formula	space group	system	theory	remark	result
AlAsO3	R-3	-	r2SCAN+rVV10 and r2SCAN	-	ν of the strongest IR band 559 cm-1; maximum IR mode intensity 2536 km/mol; total intensity of the IR-active modes 3929 km/mol; highest longitudinal-optic (LO) polar mode frequency 854 cm-1
quartz-type boron phosphate	-	electrons	HSE06 + SOC	-	maximum power factor divided by relaxation time at 300 K 3.0 ×10¹⁰ W/(m K² s); maximum power factor divided by relaxation time at 600 K 8.5 ×10¹⁰ W/(m K² s); maximum power factor divided by relaxation time at 900 K 15 ×10¹⁰ W/(m K² s)
CdI2-type hafnium disulfide	-	S 2p3/2 core level	HSE06	-	BE relative to the VBM 160.09 eV
Sr3In2As4	Pnnm	-	r2SCAN+rVV10	-	1D u_rms(Sr) at 298 K 0.108 Å; 1D u_rms(In) at 298 K 0.098 Å; 1D u_rms(As) at 298 K 0.097 Å
Fe2GeO5	P-1	-	r2SCAN+U	-	formation energy from the elements -1.8 eV per atom
SrAu2P4	Fddd	-	r2SCAN	-	static dielectric constant ε_0 19
K6MnSe4	P63mc	-	r2SCAN+rVV10	-	average on-site IFC (K) 32 N/m; average on-site IFC (Mn) 95 N/m; average on-site IFC (Se) 64 N/m
Ba4Zn3F14	P-62m	-	r2SCAN	has imaginary modes	most negative phonon frequency -28 cm-1; highest lattice vibrational frequency 472 cm-1; highest long-wavelength LO phonon frequency ω_LO 471 cm-1
MgBeSi2P4	I-4	-	r2SCAN	-	1D u_rms(Mg) at 0 K 0.057 Å; 1D u_rms(Be) at 0 K 0.070 Å; 1D u_rms(Si) at 0 K 0.048 Å; 1D u_rms(P) at 0 K 0.048 Å
Rb2Pb3I8	C2/m	-	r2SCAN+rVV10	-	F_vib including zero-point energy at 50 K 7 meV per atom; F_vib including zero-point energy at 100 K -6 meV per atom; F_vib including zero-point energy at 200 K -50 meV per atom; F_vib including zero-point energy at 298 K -105 meV per atom; F_vib including zero-point energy at 600 K -321 meV per atom; F_vib including zero-point energy at 1000 K -668 meV per atom
Sr6GaN5	P6_3/mcm	-	r2SCAN	-	1D u_rms(Sr) at 0 K 0.042 Å; 1D u_rms(Ga) at 0 K 0.039 Å; 1D u_rms(N) at 0 K 0.065 Å
MnVO4	Imma	-	r2SCAN+U	-	E_hull 5 meV per atom; ρ_calc 4.46 g/cm3
manganese orthotellurate (Mn3TeO6)	R-3	temp. 300 K	r2SCAN+U	-	heat-carrier mean free path (median) 32 nm; median v_g (heat carriers) 3.0 km/s; median phonon lifetime (heat-carrying modes) 8.4 ps
BaB2Se4	Cc	-	r2SCAN+rVV10	-	1D u_rms(Ba) at 298 K 0.144 Å; 1D u_rms(B) at 298 K 0.114 Å; 1D u_rms(Se) at 298 K 0.126 Å
kagome FeSn	P6/mmm	-	PBEsol	-	λ_ep (minority spin) 0.51; transport EPC parameter in the minority spin channel 0.49
KPrO2	R-3m	holes	HSE06	-	Seebeck coefficient at 900 K and a carrier concentration of 1e+18 cm⁻³ 944 μV K⁻¹; Seebeck coefficient at 900 K and a carrier concentration of 1e+19 cm⁻³ 746 μV K⁻¹; Seebeck coefficient at 900 K and a carrier concentration of 1e+20 cm⁻³ 548 μV K⁻¹; Seebeck coefficient at 900 K and a carrier concentration of 1e+21 cm⁻³ 350 μV K⁻¹
Ca2GaGeP	P2_1/m	-	r2SCAN + SOC	The undoped crystal's own electrons and holes change the coefficient by 10 μV/K or more up to 10¹⁹ per cm³ at 300 K, up to 10¹⁹ at 600 K and up to 10²⁰ at 900 K, and the second set's often at heavier doping and lower temperature too. Those values hang on the gap, and on giving electrons and holes the same relaxation time. r2SCAN usually makes a gap too narrow. HSE06 gives these bands a gap of 0.34 eV	relaxation-time-normalized conductivity at 300 K (undoped, third-highest principal value) 0.19 ×10¹⁸ per Ω m s; relaxation-time-normalized conductivity at 600 K (undoped, third-highest principal value) 0.97 ×10¹⁸ per Ω m s; relaxation-time-normalized conductivity at 900 K (undoped, third-highest principal value) 2.0 ×10¹⁸ per Ω m s
Ga4SnSb2Se	I-42m	electrons	r2SCAN + SOC	The undoped crystal's own electrons and holes change the coefficient by 10 μV/K or more up to 10¹⁸ per cm³ at 600 K and up to 10¹⁹ at 900 K, and the second set's often at heavier doping and lower temperature too. Those values hang on the gap, and on giving electrons and holes the same relaxation time. r2SCAN usually makes a gap too narrow. HSE06 gives these bands a gap of 0.59 eV	Seebeck coefficient at 600 K and a carrier concentration of 1e+18 cm⁻³ -274 μV K⁻¹; Seebeck coefficient at 600 K and a carrier concentration of 1e+19 cm⁻³ -204 μV K⁻¹; Seebeck coefficient at 600 K and a carrier concentration of 1e+20 cm⁻³ -94 μV K⁻¹
AgZn2AlTe4	I-42m	electrons	r2SCAN + SOC	-	Seebeck coefficient at 900 K and a carrier concentration of 1e+18 cm⁻³ -432 μV K⁻¹; Seebeck coefficient at 900 K and a carrier concentration of 1e+19 cm⁻³ -253 μV K⁻¹; Seebeck coefficient at 900 K and a carrier concentration of 1e+20 cm⁻³ -146 μV K⁻¹
Sr2ScGaSe5	Cmc2_1	-	r2SCAN+rVV10	-	F_vib including zero-point energy at 50 K 26 meV per atom; F_vib including zero-point energy at 100 K 21 meV per atom; F_vib including zero-point energy at 200 K -2 meV per atom; F_vib including zero-point energy at 298 K -36 meV per atom; F_vib including zero-point energy at 600 K -183 meV per atom; F_vib including zero-point energy at 1000 K -438 meV per atom
orthorhombic barium digermanide	-	-	r2SCAN	-	1D u_rms(Ba) at 298 K 0.118 Å; 1D u_rms(Ge) at 298 K 0.123 Å
AgIn5Se4S4	P-42m	-	r2SCAN+rVV10 and r2SCAN	-	maximum longitudinal piezoelectric stress coefficient 0.32 C/m2; maximum d_33 over all directions 7.5 pC/N; maximum shear piezoelectric response d_shear 14.1 pC/N; absolute hydrostatic piezoelectric constant d_h 0.0 pC/N; maximum longitudinal piezoelectric voltage coefficient 77.5 mV m/N; maximum piezoelectric coupling k² for the thickness mode 1.7 %
vacancy-ordered double perovskite cesium tellurium bromide	-	temp. 300 K	r2SCAN+rVV10	-	frequency ω at which the normalized cumulative κ_L of 100 nm grains reaches 50% 32 cm-1; frequency ω at which the normalized cumulative κ_L of 100 nm grains reaches 90% 202 cm-1
Zn2Ti3O8	P4_332	Ti 2p core level, reference: titanium, in space group 194	r2SCAN	-	BE relative to the VBM 455.12 eV; core-electron binding energy shift (ΔCEBE) 1.32 eV; initial-state CLS -0.53 eV; screening correction to the initial-state core-level shift 1.85 eV
AlGeSe	R-3m	temp. 600 K	r2SCAN+rVV10	-	percentage ratio of third-order to harmonic forces under classical thermal sampling 23; percentage share of four-phonon interactions in the scattering of heat-conducting phonons 16; Wigner coherence term as a percentage of total κ_L 1
calcite-type VBO3	R-3c	-	r2SCAN+U	-	V c-axis RMS displacement at 298 K 0.058 Å; rms thermal displacement of V atoms normal to the c axis at 298 K 0.054 Å; B c-axis RMS displacement at 298 K 0.071 Å; rms thermal displacement of B atoms normal to the c axis at 298 K 0.060 Å; O c-axis RMS displacement at 298 K 0.077 Å; rms thermal displacement of O atoms normal to the c axis at 298 K 0.063 Å
BaSrZnP2	Cmc2_1	-	r2SCAN	-	n_a 2.960; refractive index for light polarized along the b axis 2.923; refractive index n_c (E ∥ c) 2.968
Cr2HfS4	C2/m	temp. 600 K	r2SCAN	-	phonon frequency below which 50% of the heat is carried 50 cm-1; phonon frequency below which 90% of the heat is carried 135 cm-1
ordered Cd0.75Zn0.25Se	P-43m	-	r2SCAN	-	dimensionless Fröhlich hole–LO-phonon coupling strength 1.0; dimensionless Fröhlich coupling strength for conduction electrons 0.38
germanium(IV) sulfate (Ge(SO4)2)	C2/c	electrons	r2SCAN + SOC	-	Seebeck coefficient at 300 K and a carrier concentration of 1e+18 cm⁻³ -509 μV K⁻¹; Seebeck coefficient at 300 K and a carrier concentration of 1e+19 cm⁻³ -313 μV K⁻¹; Seebeck coefficient at 300 K and a carrier concentration of 1e+20 cm⁻³ -139 μV K⁻¹; Seebeck coefficient at 300 K and a carrier concentration of 1e+21 cm⁻³ -49 μV K⁻¹
melilite-type Ba2ZnGe2OS6	-	-	r2SCAN	-	thermal pressure slope ∂P_th/∂T along a at 300 K 1.4 MPa/K; thermal pressure coefficient along the b axis at 300 K 1.4 MPa/K; temperature derivative of thermal pressure in the c direction at 300 K 1.5 MPa/K
V2O2(CN2)	P-3m1	temp. 600 K	r2SCAN	-	percentage ratio of third-order to harmonic forces under classical thermal sampling 21; percentage share of four-phonon interactions in the scattering of heat-conducting phonons 22; Wigner coherence term as a percentage of total κ_L 10